Compound, System, Functional, Remark, ⁷¹Ga quadrupolar coupling constant C_Q [MHz]
low-density amorphous InGaZnO4 (5.53 g/cm³), "Ga atom (bonded to 4 O; 3.32 Å from the defect) at an O vacancy (charge 0; the missing O was bonded to 2 In and 1 Ga; nearest metals Ga at 1.2 Å, In at 1.8 Å, In at 2.6 Å, Ga at 3.3 Å and Zn at 3.6 Å)", LAK on r2SCAN geometries, such values missed their lab check; a learned potential made the glass, 11.9